| formula | symmetry | system | method | remark | electron effective mass [m_e] |
|---|---|---|---|---|---|
| TiSn2S6 | C2/m, no. 12 | two-dimensional crystal, 1 ML | LDA | - | 0.63 |
| Zr3S4Se2 | C2/m | - | r2SCAN+rVV10 | doubtful | 0.56 |
| molybdomenite (PbSeO3) | - | two-dimensional crystal, N = 2 layers | PBE+rVV10L | - | 0.57 |
| SnSi2Ge3C6 | Cm, no. 8 | - | r²SCAN | - | 0.31 |
| CaBaZr2O6 | Amm2 | - | r²SCAN | - | 0.68 |
| HfTiSi2C4 | P3m1, no. 156 | - | rev-vdW-DF2 | - | 0.57 |
| MgCdS2 | P4/mmm, no. 123 | - | r²SCAN | - | 0.23 |
| Ba2Sr2Hf3ZrO12 | P-1, no. 2 | - | PBE | - | 0.58 |
| YInSc8Ga2N12 | C2/m, no. 12 | - | r2SCAN+D3(BJ)-ATM+SOC | - | 0.31 |
| Al2GaAs3 | Cc, no. 9 | - | PBEsol | doubtful | 0.32 |
| MgZnGe2O4 | Pm, no. 6 | - | PBEsol | - | 0.39 |
| MgCdF4 | P4/mmm, no. 123 | - | LDA | - | 0.44 |